r2SCAN+rVV10 predicts that the reaction SiH3Cl(g) → SiH3* + Cl* (dissociative adsorption; SiH3 goes to the Ge atom and Cl to the Si atom) at neighbouring atoms of two dimers in one row (bare Si and bare Ge) on otherwise H-covered Si(001)-2×1 (2.36 nm² cell) (remark: not checked against measurements) has an adsorption energy before reaction (negative if bound) of -0.46 eV and a reaction energy (from the separated reactants to the product) of -2.37 eV.
HSE06-D3(BJ)//r2SCAN+rVV10 gives the etch step (*Ge)2(*GeH)GeH + HF(g) → (*Ge)2GeHF + *GeH2 (HF breaking the Ge-Ge dimer bond) on (2×1)-reconstructed Ge(100) surface with each dimer atom capped by a single H (in-plane cell area of 1.28 nm²) (remark: not checked against measurements) an adsorption energy before reaction (negative if bound) of -0.15 eV and a reaction energy (from the separated reactants to the product) of -0.22 eV.
r2SCAN+rVV10 gives the etch step (*Si)2(*SiF)Si• + XeF2(g) → (*Si)2(*SiF)SiF + XeF(g) (the dangling bond taking F from XeF2) on (2×1)-reconstructed Si(100) surface with each dimer atom capped by a single F (in-plane cell area of 1.18 nm²) (remark: not checked against measurements) an adsorption energy before reaction (negative if bound) of -0.59 eV, a reaction energy (from the separated reactants to the separated products) of -3.17 eV, a reaction energy (from the separated reactants to the adsorbed products, before desorption) of -3.30 eV and a desorption energy of the gaseous product of 0.13 eV.
rev-vdW-DF2//r2SCAN+rVV10 gives the reaction SiCl4(g) → SiCl3* + Cl* (dissociative adsorption; SiCl3 goes to the Si atom and Cl to the C atom) at an atom of a step's edge and a top atom bonded to it (bare C and bare Si) on H-precovered 4H-SiC(0001) surface with bilayer steps, bare only where the reaction needs open sites (surface supercell of 2.62 nm²) (remark: not checked against measurements) an adsorption energy before reaction (negative if bound) of -0.49 eV and a reaction energy (from the separated reactants to the product) of -0.93 eV.
r2SCAN+rVV10 predicts that the reaction Si2Cl6 → SiCl3* + SiCl3* (dissociative adsorption; SiCl3 = trichlorosilyl) on bare β-Si3N4(0001) (simulation cell of area 1.50 nm²) (remark: not checked against measurements) has an adsorption energy before reaction (negative if bound) of -3.63 eV and a reaction energy (from the separated reactants to the product, at the best site found) of -3.54 eV.
HSE06-D3(BJ)//r2SCAN+rVV10 with a ωB97M-V cluster correction predicts that the reaction Si2H6(g) → SiH3* + SiH3* (dissociative adsorption; SiH3 goes to the P atom and SiH3 to the Si atom) at the two atoms of one dimer (bare Si and bare P) on otherwise H-covered Si(001)-2×1 (2.36 nm² cell) (remark: not checked against measurements) has an adsorption energy before reaction (negative if bound) of -0.56 eV.
r2SCAN+rVV10 gives the etch step (*O)2GeF2 + HCl(g) → (*O)GeClF2 + *OH (HCl breaking the Ge-O back bond; once the site has reacted with 1 HF; Ge in place of the reacting Si atom) on α-cristobalite SiO$_2$(101) surface with 4.9 single silanols/nm² (in-plane cell area of 1.63 nm²) (remark: not checked against measurements) an adsorption energy before reaction (negative if bound) of -0.44 eV and a reaction energy (from the separated reactants to the product) of -0.48 eV.
rev-vdW-DF2//r2SCAN+rVV10 predicts that the etch step *HfBr2 + HBr(g) → *HfBr2-Br + H (on 1 O) (HBr splitting its H-Br bond; once the site has reacted with 2 HBr) on bare amorphous HfO2 (1.19 nm² cell) (remark: not checked against measurements; one patch of a glass that a learned potential made) has an adsorption energy before reaction (negative if bound) of -0.44 eV.
r2SCAN+rVV10 predicts that the reaction BH3(g) → BH2* + H* (dissociative adsorption) at the two atoms of one dimer (bare Si and bare Si) on adsorbate-free Si$_{0.75}$Ge$_{0.25}$(001)-(2×1) (surface supercell of 2.41 nm²) (remark: not checked against measurements; one random arrangement of the alloy) has an adsorption energy before reaction (negative if bound) of -2.18 eV and a reaction energy (from the separated reactants to the product) of -2.11 eV.
rev-vdW-DF2//r2SCAN+rVV10 predicts that the etch step NF3(g) → 2 F (each on 3 Co) + NF (on 3 Co) (NF3 breaking its N-F bond) on bare Co(0001) (0.84 nm² cell) (remark: not checked against measurements) has an adsorption energy before reaction (negative if bound) of -0.28 eV and a reaction energy (from the separated reactants to the product) of -5.63 eV.
RPBE//r2SCAN+rVV10 predicts that the reaction O-H* + SiMe3(OMe) → O-SiMe3* + MeOH (first ligand exchange) on hydroxyl-terminated α-Al$_2$O$_3$(0001), 15.3 bridging OH per nm² (surface supercell of 1.37 nm²) (remark: not checked against measurements) has an adsorption energy before reaction (negative if bound) of 0.20 eV, a reaction energy (from the separated reactants to the separated products) of 2.19 eV, a reaction energy (from the separated reactants to the separated products, at the best site found) of 0.81 eV, a reaction energy (from the separated reactants to the adsorbed products, before desorption) of 2.17 eV and a desorption energy of the gaseous product of 0.02 eV.
HSE06-D3(BJ)//r2SCAN+rVV10 predicts that the reaction O-H* + AlMe3 → O-AlMe2* + CH4 (first ligand exchange) on OH-terminated anatase TiO$_2$(001) with 4.7 terminal OH groups per nm² (surface supercell of 1.28 nm²) (remark: not checked against measurements) has an adsorption energy before reaction (negative if bound) of -1.48 eV and a reaction energy (from the separated reactants to the separated products, at the best site found) of -2.97 eV.
RPBE//r2SCAN+rVV10 gives the ligand transfer F* + Ga(NMe2)3 → NMe2* + GaF(NMe2)2, which hands NMe2 to a top Hf atom (originally bonded to 6 F) on HfF4(100) (1.52 nm² cell) (remark: not checked against measurements) an adsorption energy before reaction (negative if bound) of 0.02 eV, a reaction energy (from the separated reactants to the separated products) of 0.27 eV, a reaction energy (from the separated reactants to the adsorbed products, before desorption) of 0.39 eV and a desorption energy of the gaseous product of -0.13 eV.
rev-vdW-DF2//r2SCAN+rVV10 predicts that the ligand transfer F* + HCl → Cl* + HF, which hands Cl to a top Al atom (originally bonded to 4 F and 2 O) on amorphous AlOF (1.39 nm² cell) (remark: not checked against measurements; one site of one small amorphous model; the starting site has a lower form) has an adsorption energy before reaction (negative if bound) of -0.50 eV, a reaction energy (from the separated reactants to the separated products) of 0.32 eV, a reaction energy (from the separated reactants to the adsorbed products, before desorption) of -0.07 eV and a desorption energy of the gaseous product of 0.39 eV.
RPBE//r2SCAN+rVV10 predicts that the reaction O-H* + SiMe3(NMe2) → O-SiMe3* + HNMe2 (first ligand exchange) on hydroxylated MgO(111), with 13.1 bridging OH per nm² (0.91 nm² cell) (remark: not checked against measurements) has an adsorption energy before reaction (negative if bound) of 0.43 eV.
rev-vdW-DF2//r2SCAN+rVV10 gives the etch step *Zr + *OH + HF(g) → *Zr-F + H2O(g) (HF turning OH into H2O; once the site has reacted with 1 HF) on clean (001)-oriented slab of monoclinic ZrO$_2$ (cell area 1.07 nm²) (remark: not checked against measurements; the surface is metastable, as it has a lower form) an adsorption energy before reaction (negative if bound) of -0.74 eV, a reaction energy (from the separated reactants to the separated products) of 0.72 eV, a reaction energy (from the separated reactants to the separated products, at the best site found) of -0.16 eV and a reaction energy (from the separated reactants to the adsorbed products, before desorption) of -0.90 eV.